- OH-terminated α-cristobalite SiO2(101) with 4.9 single Si-OH groups per nm², band of the rock of CH3 bonded to C (mixed with the C-C stretch of CH3 bonded to C; 2 modes per cell) at the reacting site after the step O-SiMe3* + SiH2(NEt2)2 → O-SiH2(NEt2)* + SiMe3(NEt2) (earlier: SiMe3(NMe2) binds at O-H and loses NMe2 as HNMe2), 1.6 nm² cell: r2SCAN+rVV10 (remark: such values missed their lab check in r2SCAN+rVV10; the product may have lower forms) mean harmonic wavenumber weighted by IR intensity 1111 cm⁻¹